DFT results

compound	symmetry	system	method	remark	result
Ba4Sr4Bi3SbTe2	C2, No. 5	neutral tellurium vacancy (VTe)	r²SCAN+rVV10	-	M_tot(with vacancy) − M_tot(pristine) 0.00 μ_B
K3PtHS2O6Cl2	Cmc21, No. 36	-	DFT (r2SCAN)	-	magnetic moment 0.00 μ_B/atom
LaPrF6	P321, No. 150	-	DFT (r2SCAN)	4f moments left out	magnetic moment 0.00 μ_B/atom
Al7Te10	R32	-	DFT (r2SCAN)	-	ε∞ (r2SCAN) 6.98
FeSiN2	Cc, No. 9	-	DFT (r2SCAN)	-	V/N 10.2 Å³ per atom
Y11CuW12O48	P1	-	r²SCAN+U	-	V/N 12.9 Å³ per atom
Mg9HgAl4Se16	C2, No. 5	-	DFT (r2SCAN)	-	V/N 26.0 Å³ per atom
WTe2	R3m, No. 160	-	r²SCAN+rVV10	-	V/N 25.9 Å³ per atom